According to BEEF-vdW on rev-vdW-DF2 geometries, an ordered monolayer of the thiol C7H8S (R-SH → RS* + H*, R = benzyl, H* on a surface anion) on pristine anatase TiO2(101) (areal density 5.17 nm⁻², 2-molecule supercell) (remark: not checked against measurements; protons moved, so the layer isn't quite the equation's product) has a grafting energy per molecule from the vapour onto the ungrafted surface (favourable when negative) of -0.37 eV.

According to optB88-vdW on rev-vdW-DF2 geometries, an ordered monolayer of the thiol C4H10S (R-SH → RS* + ½ H2, R = butyl) on bare Ru(10-10) substrate (areal density 4.36 nm⁻², 1-molecule supercell) (remark: not checked against measurements) has a grafting energy per molecule from the vapour onto the ungrafted surface (favourable when negative) of -2.75 eV.